Simulation summary

When a Ga atom (neighbours O at 1.85, 1.92 and 1.94 Å; nearest metal Ga at 2.99 Å; 3.69 Å from the defect) with the most spin in its sphere at an O vacancy holding one H (charge 0; as H on metal; the missing O was bonded to 1 In and 2 Ga; nearest metals Ga at 1.8 Å, Ga at 2.2 Å, In at 2.4 Å, In at 3.2 Å and In at 3.7 Å) in amorphous InGaZnO4 (cooled at 3 K/ps) is calculated with LAK on r²SCAN geometries (remark: a learned potential made the glass; it may ionize in a larger cell; this form is never the stable one in HSE06), the atomic s spin population ρ_s in the PAW sphere is 0.205 electrons, the l = 1 projected spin population in the atom's PAW augmentation sphere is 0.105 electrons and the atomic d spin population ρ_d within the PAW radius is -0.002 electrons.
We ran HSE06 on r²SCAN geometries on an O atom (neighbours Ga at 1.86 Å (which has 4 O), Ga at 1.99 Å (3 O), Ga at 2.15 Å (5 O), Ga at 2.20 Å (5 O); 3.99 Å from the defect) at an O vacancy holding one H (charge 0; as H on metal; the missing O was bonded to 2 Ga and 1 Zn; nearest metals Ga at 1.6 Å, Zn at 2.1 Å, Ga at 2.8 Å, Ga at 3.1 Å and Ga at 3.2 Å) in a-GaZnO (Ga:Zn = 5:1) (remark: a learned potential made the glass; this form is never the stable one in HSE06) and found that its atomic s spin population ρ_s in the PAW sphere is 0.010 electrons and its l = 1 projected spin population in the atom's PAW augmentation sphere is 0.047 electrons.
We ran HSE06 on r²SCAN geometries on an In atom (neighbours O at 2.08, 2.10, 2.10, 2.20, 2.25 and 2.26 Å; nearest metal Ga at 2.99 Å; 6.74 Å from the defect) at an O vacancy holding one H (charge 0; as H on metal; the missing O was bonded to 1 In, 2 Ga and 1 Zn; nearest metals Ga at 1.8 Å, Ga at 2.2 Å, In at 2.4 Å, Zn at 2.9 Å and Ga at 3.6 Å) in amorphous In-Ga-Zn oxide (In:Ga:Zn = 2:3:1) (remark: a learned potential made the glass; it may ionize in a larger cell; this form is never the stable one in HSE06) and found that its atomic s spin population ρ_s in the PAW sphere is 0.006 electrons, its l = 1 projected spin population in the atom's PAW augmentation sphere is 0.002 electrons and its atomic d spin population ρ_d within the PAW radius is 0.001 electrons.
We ran HSE06 on r²SCAN geometries on an In atom (neighbours O at 2.03, 2.13, 2.19 and 2.22 Å; H at 1.84 Å; nearest metal Zn at 3.12 Å; 1.84 Å from the defect) at an O vacancy holding one H (charge 0; as H on metal; the missing O was bonded to 2 In and 1 Zn; nearest metals Zn at 1.8 Å, In at 2.2 Å, In at 2.3 Å, Zn at 2.9 Å and Ga at 3.5 Å) in amorphous In-Ga-Zn oxide (In:Ga:Zn = 2:1:2) (remark: a learned potential made the glass; it may ionize in a larger cell; this form is never the stable one in HSE06) and found that its atomic s spin population ρ_s in the PAW sphere is 0.028 electrons, its l = 1 projected spin population in the atom's PAW augmentation sphere is 0.021 electrons and its atomic d spin population ρ_d within the PAW radius is 0.003 electrons.
When a Zn atom (neighbours O at 1.93, 1.97 and 2.04 Å; nearest metal Zn at 2.75 Å; 2.04 Å from the defect) at an O vacancy holding one H (charge 0; as H on metal; the missing O was bonded to 4 Zn; nearest metals Zn at 2.0 Å, Zn at 2.0 Å, Zn at 2.1 Å, Zn at 2.3 Å and Zn at 3.5 Å) in a-GaZnO (Ga:Zn = 1:5) is calculated with HSE06 on r²SCAN geometries (remark: a learned potential made the glass; it may ionize in a larger cell; this form is never the stable one in HSE06), the atomic s spin population ρ_s in the PAW sphere is 0.071 electrons, the l = 1 projected spin population in the atom's PAW augmentation sphere is 0.059 electrons and the atomic d spin population ρ_d within the PAW radius is 0.008 electrons.